{"compound": "SiGe", "space_group": "Pmma", "system": "(001) surface, 5.6 Å film, hydrogen-capped", "method": "GGA-PBEsol", "remark": "doubtful: it includes the strain energy of another functional's geometry", "surface energy referenced to the bulk and molecular H2 [J m⁻²]": 0.564}
{"compound": "germanium(111) slab", "system": "19.5 Å layer with hydrogen surface passivation", "method": "r²SCAN", "remark": "doubtful: it includes the strain energy of another functional's geometry", "surface energy referenced to the bulk and molecular H2 [J m⁻²]": 0.317}
{"compound": "silicon(111) slab", "system": "15.7 Å layer with hydrogen surface passivation", "method": "GGA-PBE", "surface energy referenced to the bulk and molecular H2 [J m⁻²]": 0.116}
{"compound": "3C-SiC", "space_group": "F-43m", "system": "(110) surface, 9.2 Å film, hydrogen-capped", "method": "PBE+D3(BJ)", "remark": "doubtful: it includes the strain energy of another functional's geometry", "surface energy referenced to the bulk and molecular H2 [J m⁻²]": 0.221}